Computed values

alpha-Al2O3, Cd(Al), charge +1, spin 1, about C3 symmetry, nucleus: Al with 6 O at 1.84 to 2.01 Å, 2.01 Å from the atom with the most spin / hybrid DFT (HSE06) (remark: the isotropic part lacks core polarization) / principal ²⁷Al hyperfine value (smallest in size) -5.82 MHz / principal ²⁷Al hyperfine value (middle in size) -6.32 MHz / principal ²⁷Al hyperfine value (largest in size) -6.32 MHz
w-AlN, Co(Al), charge -1, spin 3/2, about C3v symmetry, nucleus: Al with 4 N at 1.84 to 1.91 Å, 3.06 Å from the atom with the most spin, mean of 3 alike / hybrid DFT (HSE06) (remark: the isotropic part lacks core polarization) / principal ²⁷Al hyperfine value (smallest in size) 0.56 MHz / principal ²⁷Al hyperfine value (middle in size) 0.88 MHz / principal ²⁷Al hyperfine value (largest in size) 2.69 MHz